According to ωB97X-D3(BJ), gaseous W(vtms)(CO)4 (name: tetracarbonyl(vinyltrimethylsilane)tungsten) has a Hirshfeld charge on W of 0.11 e, a Hirshfeld charge on the vinyltrimethylsilane ligand of 0.08 e, a lowest CO ligand charge (Hirshfeld) of -0.11 e and a maximum Hirshfeld ligand charge q_max(CO) of -0.01 e.